Crystal & Symmetry & Theory & Bulk elastic modulus [GPa] & measured \\
\hline
LaCuBeSi$_2$S$_7$ & P3$_1$, No. 144 & r²SCAN & 40 & - \\
YBiHf$_2$O$_8$ & P2, No. 3 & PBEsol & 85 & - \\
K$_2$La$_2$ZrO$_6$ & Cmcm, No. 63 & r²SCAN & 62 & - \\
Ti$_4$Ta$_9$V$_5$Ge$_6$C$_{12}$ & P3m1, No. 156 & r²SCAN & 224 & - \\
CuAl$_2$SiBS$_7$ & P3$_1$, No. 144 & r²SCAN & 49 & - \\
Hg7CdInGa15O32 & R3m & r²SCAN+rVV10 & 178 & - \\
L10 CoNi & - & r²SCAN & 224 & - \\
orthorhombic B$_{6}$CuV$_{5}$ & #59 & r²SCAN & 268 & - \\
NaCl-type thorium monocarbide & - & r²SCAN+rVV10 & 141 & bulk modulus 109 GPa \\
Ti$_4$GaC$_5$ & P3m1, No. 156 & r²SCAN & 230 & - \\
YB2C4 & Cmcm & PBEsol & 174 & - \\
NdMg$_2$Si$_2$ & P4/mmm, No. 123 & r²SCAN & 72 & - \\
lanthanum oxybromide & P4/nmm, No. 129 & r²SCAN+rVV10 & 59 & - \\
WC-type vanadium nitride & P$\bar{6}$m2, No. 187 & r²SCAN & 358 & VN (B1, Fm-3m): bulk modulus 268 GPa (film on MgO substrate, may not reflect bulk value) \\
Hf$_2$B$_3$ & Cmcm, No. 63 & r²SCAN & 231 & - \\
BeZnGa4SnGeP8 & P-42m & r²SCAN & 85 & - \\
Be3ZnGe4As8 & P-4 & r²SCAN & 75 & - \\
Fe$_{11}$Co$_7$Al$_2$ & P$\bar{4}$m2, No. 115 & r²SCAN & 195 & - \\
MnFe4CoRh2 & P4/nmm & r²SCAN & 183 & - \\
Ta$_4$Ni$_2$O & Fd$\bar{3}$m, No. 227 & r²SCAN & 255 & - \\
RaLaFe$_2$O$_5$ & P4/mmm, No. 123 & r²SCAN & 142 & - \\
Mn$_2$FeCoNi$_2$ & P4mm, No. 99 & r²SCAN & 158 & - \\
Y$_2$Nb$_3$Si$_4$ & Pnma, No. 62 & r²SCAN & 143 & - \\
Ta$_2$CoNiB$_2$ & Pmc2$_1$, No. 26 & PBEsol & 299 & - \\
PbGe$_2$O$_6$ & P$\bar{3}$1m, No. 162 & r²SCAN & 189 & - \\
TlGa$_3$O$_6$ & Pna2$_1$, No. 33 & r²SCAN+rVV10 & 158 & - \\
TeO3 & P6322 & r²SCAN+rVV10 & 168 & - \\
YHf$_8$Ga$_3$ & P4/mmm, No. 123 & r²SCAN & 102 & - \\
Pd$_4$Al$_9$O$_{16}$ & P$\bar{3}$m1, No. 164 & r²SCAN & 202 & - \\
Y$_2$O$_2$(O$_2$) & P2$_1$/c, No. 14 & r²SCAN & 156 & - \\
Mg$_7$Zn$_8$In$_5$N$_5$S$_{15}$ & Pmc2$_1$, No. 26 & r²SCAN & 81 & - \\
HfMoB$_2$ & Amm2, No. 38 & r²SCAN & 256 & - \\